First-principles data

Q: What does HSE give for a Ga dangling bond back-bonded to three N atoms near the interface of SiO2 on the polar faces of GaN (0.7 Å into the GaN from interface 1, the Ga face, (0001), of GaN against SiO2, total charge +1, reaction: Ga-H + H on an anion → bare Ga + H2) (remark: one path at one site in one model; not checked against measurements)?
A: The forward barrier height is 0.42 eV, the Ea,rev is 0.16 eV and the ΔE_rxn is 0.25 eV.